DFT results

Task: estimate the r2SCAN meta-GGA result for Sn-doped antipolar orthorhombic Pbca HfO2 with 12.5% of the cation sites occupied by Sn (cell and ions relaxed to zero stress, single Hf28Sn4O64 SQS cell) (remark: not checked against measurements).
Answer: energy relative to the polar orthorhombic Pca2_1 phase -11.2 meV per formula unit

Task: estimate the HSE06 on r2SCAN+rVV10 geometries result for aluminum-doped o-HfO2 (Pbcn), dopant content 6.25% of cation sites, compensating oxygen-vacancy content 1.56% of oxygen sites (cell and ions relaxed to zero stress, single Hf30Al2O63 SQS cell) (remark: not checked against measurements).
Answer: energy relative to the polar orthorhombic Pca2_1 phase -5.8 meV per formula unit

Task: estimate the r2SCAN meta-GGA result for Pbca Hf0.5Zr0.5O2 doped with 6.25% Ge on the cation sublattice plus 1.56% uncompensated vacancies on the O sublattice (cell and ions relaxed to zero stress, single Hf15Zr15Ge2O63 SQS cell) (remark: not checked against measurements).
Answer: energy relative to the polar orthorhombic Pca2_1 phase -4.1 meV per formula unit

Task: estimate the HSE06 on r2SCAN+rVV10 geometries result for lead-doped HfO2, monoclinic P21/c polymorph, 6.25% cation-site substitution, 3.12% of O sites vacant as compensation (cell and ions relaxed to zero stress, single Hf30Pb2O62 SQS cell) (remark: not checked against measurements).
Answer: energy relative to the polar orthorhombic Pca2_1 phase -33.7 meV per formula unit

Task: estimate the DFT-LDA result for tetragonal (P42/nmc) ZrO2 with Sn on 12.5% of the cation sites (stress-free, one quasi-random Zr28Sn4O64 cell) (remark: the same calculation in r2SCAN+rVV10 missed its lab check).
Answer: energy relative to the polar orthorhombic Pca2_1 phase 11.9 meV per formula unit

Q: What does HSE06 on r2SCAN+rVV10 geometries give for La/Mo co-doped tetragonal HfO2 (P42/nmc) with 12.5% La and 6.25% Mo on the cation sites (cell and ions relaxed to zero stress, single Hf26La4Mo2O64 SQS cell) (remark: the same calculation in r2SCAN+rVV10 missed its lab check; the tetragonal cell is distorted, and is tetragonal only on average)?
A: The energy relative to the polar orthorhombic Pca2_1 phase is -26.0 meV per formula unit.

Task: estimate the DFT (PBEsol) result for gadolinium-doped Hf0.5Zr0.5O2, monoclinic P21/c polymorph, 12.5% cation-site substitution, 3.12% of O sites vacant as compensation (cell and ions relaxed to zero stress, single Hf14Zr14Gd4O62 SQS cell) (remark: not checked against measurements).
Answer: energy relative to the polar orthorhombic Pca2_1 phase -26.4 meV per formula unit

Q: What does DFT-LDA give for vacancy-compensated antipolar Pbca-HfO2 (12.5 cation% La, 6.25 cation% Ti, 3.12% of O sites vacant) (cell and ions relaxed to zero stress, single Hf26La4Ti2O62 SQS cell) (remark: not checked against measurements; the polar phase is strongly distorted)?
A: The energy relative to the polar orthorhombic Pca2_1 phase is -16.1 meV per formula unit.

Task: estimate the r2SCAN+rVV10 result for lutetium-doped ZrO2, monoclinic P21/c polymorph, 6.25% cation-site substitution, 1.56% of O sites vacant as compensation (cell and ions relaxed to zero stress, single Zr30Lu2O63 SQS cell) (remark: not checked against measurements).
Answer: energy relative to the polar orthorhombic Pca2_1 phase -29.8 meV per formula unit

Q: What does r2SCAN meta-GGA give for ytterbium-doped ZrO2, monoclinic P21/c polymorph, 6.25% cation-site substitution, 1.56% of O sites vacant as compensation (cell and ions relaxed to zero stress, single Zr30Yb2O63 SQS cell) (remark: not checked against measurements)?
A: The energy relative to the polar orthorhombic Pca2_1 phase is -44.0 meV per formula unit.

Task: estimate the DFT-LDA result for monoclinic HfO2 (P21/c) alloyed with Gd and Ta at 3.12% and 3.12% of the metal sites, respectively (cell and ions relaxed to zero stress, single Hf30GdTaO64 SQS cell) (remark: not checked against measurements).
Answer: energy relative to the polar orthorhombic Pca2_1 phase -45.1 meV per formula unit

Q: What does DFT (PBEsol) give for gallium-doped o-HfO2 (Pbcn), dopant content 18.8% of cation sites, compensating oxygen-vacancy content 4.69% of oxygen sites (cell and ions relaxed to zero stress, single Hf26Ga6O61 SQS cell) (remark: not checked against measurements)?
A: The energy relative to the polar orthorhombic Pca2_1 phase is 22.7 meV per formula unit.